DFT results

We ran DFT-r2SCAN on a 2D form of ZnGeBr6 and found that its calculated band gap E_g is 1.9 eV.
We ran PET-OMAD-S (machine-learned potential) on NbSiC2 (P3m1, no. 156) and found that its minimum optical phonon frequency ω_min at the Γ point (imaginary modes negative) is 39.19 cm⁻¹.
When cubic sodium tetraselenoantimonate ((001) biaxial strain, ε = +1%) is calculated with DFT-PBEsol, the calculated E_g^dir is 0.887 eV.
We ran MACE-MPA-0+D3(BJ) (machine-learned potential) on InGa2AlO6 (R3) and found that its minimum optical phonon frequency ω_min at the Γ point (imaginary modes negative) is 146.2 cm⁻¹.
We ran MACE-MPA-0 (machine-learned potential) on SrBa3Te4 (Pm-3m, no. 221) (+1% strain applied along the [110] axis) and found that its V/N is 43 Å³/atom.
We ran DFT-r2SCAN on Sr3BVO7 (P6_3mc, no. 186) and found that its net spin moment is 0.0 μB per atom.
We ran PET-MAD-S 1.6 (machine-learned potential) on B4 zinc monoxide ((0001) biaxial strain, ε = -1.5%) and found that its elastic strain energy is 3.610 meV atom⁻¹ and its average in-plane stress (tensile positive) is -3.364 GPa.
When Nb2SrBaO6 (Fm-3m, no. 225) ((001) biaxial strain, ε = +1%) is calculated with DFT-r2SCAN, the electronic density of states near the Fermi level (within about 0.2 eV) is 0.259 states/eV per atom, the elastic strain energy is 3.139 meV atom⁻¹ and the average in-plane stress (tensile positive) is 3.703 GPa.
We ran DFT (LDA) on NaSb (P4/mmm) (remark: doubtful) and found that its electronic density of states near the Fermi level (within about 0.2 eV) is 0.340 states/eV per atom.
We ran DFT (LDA) on ZrZn3Cs2F12 (R-3m, no. 166) and found that its calculated band gap E_g is 3.6 eV.
We ran DFT-PBEsol on BeMgO2 (P3m1, no. 156) (+0.5% strain applied along the [1-100] axis) and found that its V/N is 9 Å³/atom.
When a 2D form of WMo3S4Se4 is calculated with DFT (LDA), the E_form is -0.8 eV per atom.
When MoW2O9 (Cmmm, no. 65) (+1% (001) biaxial strain, out-of-plane dimension fixed) is calculated with MACE-MPA-0 (machine-learned potential), the elastic strain energy is 3.951 meV atom⁻¹ and the average in-plane stress (tensile positive) is 3.967 GPa.
When Ta5N6 (P63/mcm) (+4.5% biaxial strain in the (10-10) plane) is calculated with DFT-PBEsol, the electronic density of states near the Fermi level (within about 0.4 eV) is 0.291 states/eV per atom, the elastic strain energy is 79.04 meV atom⁻¹ and the average in-plane stress (tensile positive) is 24.59 GPa.
Experiment gives unstrained TiO2 (anatase, I41/amd) a band gap of 3.2 eV. When anatase titanium(IV) oxide (I4_1/amd, no. 141) (-2% strain applied along the [001] axis) is calculated with GW (G₀W₀@PBE), the calculated band gap E_g is 3.5 eV.
When BiSbSe3 (Cm, no. 8) (at a pressure of 4.5 GPa) is calculated with PET-OMat-S+D3(BJ) (machine-learned potential), the V/N is 24 Å³/atom.